Calculations on Ba2TlO3Br [P4/nmm] with GAM (remark: doubtful: it includes the strain energy of another functional's geometry) yield a formation energy per atom of -1.7 eV atom⁻¹.

With r2SCAN-L, we obtain for BeZn3S4 [Amm2, orthorhombic] an electron effective mass of 0.24 m0.